When Ag at the fcc Cu Σ9 (221)[1-10] symmetric tilt GB (most favorable segregation site, 1 solute per 0.77 nm²) is calculated with r2SCAN meta-GGA, the distance between the silver solute and its closest copper neighbor is 2.44 Å, the QTAIM charge of the Ag solute is -0.09 e and the silver solute atomic volume from Voronoi analysis is 13.7 Å^3.